DFT results

Within DFT (HSE06), wurtzite CoO (P6_3mc) is found to have an energy gap E_g of the HSE06 starting point for one-shot GW of 2.21 eV. CuMnVO4 (Cmcm) was studied in DFT (HSE06), where its energy gap E_g of the HSE06 starting point for one-shot GW equals 2.58 eV. h-Fe3O4 (Cmcm) (start: HSE06) was studied in DFT (HSE06), where its energy gap E_g of the HSE06 starting point for one-shot GW equals 1.61 eV. F8Li2Mn3 (P-1) was studied in DFT (HSE06), where its energy gap E_g of the HSE06 starting point for one-shot GW equals 4.97 eV.